DFT results

S3 Se1 Sn2 (space group Cm, #8), atomically thin sheet, 2 ML by PBE+D3(BJ) (remark: doubtful) => conduction band minimum below the vacuum level 5.12 eV
Br1 Ca1 P1 Sr1, film with its surfaces parallel to the (110) planes, thickness t ≈ 9 Å (ordered-cell indices) by PBE => conduction band minimum below the vacuum level 2.67 eV
As1 Ca1 Cd1 Cl1 (space group P-6m2, #187), (11-20) slab, t_film = 9.3 Å by PBE => conduction band minimum below the vacuum level 3.00 eV
Br1 Ga1 S1 (space group Pmmn, #59), atomically thin sheet, 2 ML by LDA => conduction band minimum below the vacuum level 5.30 eV
WMoS4, sheet by HSE06 => conduction band minimum below the vacuum level 3.84 eV
InSbSe3, sheet by PBE (remark: doubtful) => conduction band minimum below the vacuum level 5.11 eV
Hf1 O2 (space group Pca2_1, #29), (100) slab, t_film = 10.4 Å by LDA => conduction band minimum below the vacuum level 3.38 eV; vs expt.: Hf1 O2 (phase not stated): electron affinity 2.5 eV
stishovite (SiO2) (space group P42/mnm), (100) surface, 10.6 Å film by r²SCAN+D3(BJ) => conduction band minimum below the vacuum level 3.73 eV; vs expt.: SiO2 (amorphous): electron affinity 0.9 eV (298 K)
orthorhombic perovskite SrSnO3 (space group Pnma, #62), (001) slab, t_film = 11.6 Å by PBE+D3 => conduction band minimum below the vacuum level 4.95 eV
Hf2 S2 Se3 Te3 Zr2, atomically thin sheet by PBEsol => conduction band minimum below the vacuum level 5.03 eV
sinoite (Si2N2O), (010) slab, t_film = 11.1 Å by PBEsol => conduction band minimum below the vacuum level 3.52 eV
As4 Os1 Ru1 (space group P2/m, #10), (110) slab, t_film = 5.3 Å by PBEsol => conduction band minimum below the vacuum level 4.41 eV